| Crystal | Symmetry | Theory | Least direct gap by evGW0 [eV] |
|---|---|---|---|
| rhombohedral NaInS2 | R-3m, #166 | evGW0 from r2SCAN | 3.79 |
| orthorhombic ordered In0.4Al0.6P | Cmc21, #36 | evGW0 from r2SCAN | 2.86 |